{"formula": "HfNb7Al2C6", "sg": "P3m1, No. 156", "case": "B substituting for C (site 6 of 6), B doping level: 4.17%", "xc": "GGA-PBEsol", "density of states N(E) averaged over approximately EF ± 0.4 eV [states/eV per atom]": 0.234}